{"compound": "B in-diffusion at the ferromagnetic Ni(111) surface", "system": "from the most stable adsorbed state of B to its most stable absorbed state at depth ≤ 2.15 Å, at 2.1 atoms/nm²", "method": "r2SCAN+rVV10 on rescaled rev-vdW-DF2 geometries", "remark": "not checked against measurements", "overall ΔE‡ (no ZPE correction) [eV]": 1.13}
{"compound": "(001)-oriented Si with an otherwise H-saturated 2×1 surface reconstruction", "system": "reaction SnH3* + H* → SnH2* + H2(g) (elimination from an adsorbed fragment; the group's H leaves with the other site's H) at the two atoms of one dimer (Ge-SnH3 and Ge-H), calculated in a cell of 2.36 square nanometers", "method": "RPBE//r2SCAN+rVV10", "remark": "not checked against measurements; the path ends above the lowest product, and the step's own rise may be far lower; the path's product lies well above the lowest", "overall energy barrier including desorption (largest rise from any state to a subsequent one) [eV]": 1.44}
{"compound": "inward hopping of S at the Pd (111) facet", "system": "from the most stable adsorbed state of S to its most stable absorbed state at depth ≤ 2.15 Å, at 1.7 atoms/nm²", "method": "r2SCAN+rVV10 on rescaled rev-vdW-DF2 geometries", "remark": "not checked against measurements", "overall ΔE‡ (no ZPE correction) [eV]": 1.71}
{"compound": "m-HfO2(-111) carrying 2.3 terminal OH/nm², 2.3 bridging OH/nm² and 2.3 H2O/nm²", "system": "reaction O-H* + Sn(NMe2)4 → O-Sn(NMe2)3* + HNMe2 (first ligand exchange), cell cross-section 1.31 nm² parallel to the surface", "method": "r2SCAN+rVV10", "remark": "this method missed its lab check on barriers; a barrierless path may exist; the path ends above the lowest product, and the step's own rise may be far lower", "overall energy barrier including desorption (largest rise from any state to a later one) [eV]": 1.16}
{"compound": "Ge(110) whose top-layer Ge atoms each carry one H", "system": "etch step (*Ge)GeF3 + F(g) → *Ge• + GeF4(g) (F• breaking the last Ge-Ge back bond; once the site has reacted with 2 HF), simulation cell with a 1.36 nm² cross-section parallel to the surface", "method": "rev-vdW-DF2//r2SCAN+rVV10", "remark": "r2SCAN+rVV10 missed its lab check on barriers; no saddle was found; semilocal DFT tends to lower or remove radicals' barriers", "overall barrier including desorption (largest rise from any state to a later one) [eV]": 0.23}
{"compound": "fluorinated α-Al2O3(0001) with 15.3 F/nm²", "system": "ligand transfer F* + TiCl4 → Cl* + TiFCl3, which hands Cl to a top Al atom (originally bonded to 3 O and 3 F; already with 1 Cl in place of as many F), simulation cell with a 1.37 nm² cross-section parallel to the surface", "method": "RPBE//r2SCAN+rVV10", "remark": "r2SCAN+rVV10 missed its lab check on barriers; a higher saddle may lie on the way; a surface atom is also pulled from its site; the product has a lower form", "overall barrier including desorption (largest rise from any state to a later one) [eV]": 1.58}
{"compound": "Ti(0001) bearing 3.4 terrace I per nm²", "system": "etch step *TiI2 + *I → TiI3(g) (the Ti is an adatom, and takes I from the terrace), simulation cell with a 1.19 nm² cross-section parallel to the surface", "method": "rev-vdW-DF2//r2SCAN+rVV10", "remark": "not checked against measurements; its electronic state is in doubt; r2SCAN+rVV10's magnetism here may be an artefact; the open-shell product is less sure; the saddle may be that of another motion", "overall barrier including desorption (largest rise from any state to a later one) [eV]": 5.91}
{"compound": "inward diffusion of H at the Ru(10-11) surface", "system": "the most weakly bound atom of an adsorbed layer of 10.6 H atoms/nm² (7 per cell), with the others left on the surface, from its most stable site on the surface to that up to 2.15 Å deep", "method": "rev-vdW-DF2", "remark": "not checked against measurements; the saddle leads to a state with another adatom moved", "overall ΔE‡ (no ZPE correction) [eV]": 1.28, "shift in activation energy due to zero-point vibrations [eV]": 0.06, "rate prefactor ν at 300 °C [s⁻¹]": 8e+12}
{"compound": "α-cristobalite SiO2(101) with 4.9 NH2 per nm²", "system": "etch step (*O)3SiF + HF(g) + NH3(g) → (*O)2SiF2 + *OH + NH3(g) (HF breaking the Si-O back bond, with NH3 as the proton's relay), 1.63 nm² cell", "method": "HSE06-D3(BJ)//r2SCAN+rVV10", "remark": "r2SCAN+rVV10 missed its lab check on barriers; a better way to the gas may need less; the surface is metastable, as it has a lower form", "overall energy barrier (largest increase from any state to a subsequent one, including desorption) [eV]": 1.32}
{"compound": "nitrogen diffusion from below toward the Cu(110) surface", "system": "1.8 N atoms/nm², from the most stable subsurface site within 2.15 Å of the surface to the most stable surface site", "method": "BEEF-vdW on rescaled rev-vdW-DF2 geometries", "remark": "the same calculation in rev-vdW-DF2 missed its lab check; a host atom moved far off its site", "overall ΔE‡ (no ZPE correction) [eV]": 0.05}
{"compound": "a-Si2N2O slab carrying 1.7 NH2, 3.4 OH and 3.4 NH per nm² of surface", "system": "etch step (*N)(*O)2Si(NH2) + HF(g) + HF(g) → (*N)(*O)SiF(NH2) + *OH + HF(g) (HF breaking the Si-O back bond, with a second HF as the proton's relay), Si center, neighbors before reaction O (1.63 Å), O (1.64 Å), N (1.71 Å) and N (1.72 Å), scission of the 1.63 Å bond, 1.18 nm² cell", "method": "r2SCAN+rVV10", "remark": "this method missed its lab check on barriers; a better way to the gas may need less; a higher saddle may lie on the way; its edge-sharing tetrahedra may be unusually reactive; one patch of a glass that a learned potential made; one site of one small amorphous model; the surface is metastable, as it has a lower form", "overall energy barrier (largest increase from any state to a subsequent one, including desorption) [eV]": 1.40}
{"compound": "inward diffusion of O at the stepped Ir(211) surface", "system": "the most weakly bound atom of an adsorbed layer of 5.5 O atoms/nm² (4 per cell), with the others left on the surface, from its most stable site on the surface to that up to 2.15 Å deep", "method": "r2SCAN+rVV10 on rescaled rev-vdW-DF2 geometries", "remark": "not checked against measurements; the highest saddle may be that of a move along the surface; the saddle leads to a state with a displaced host atom", "overall ΔE‡ (no ZPE correction) [eV]": 2.14}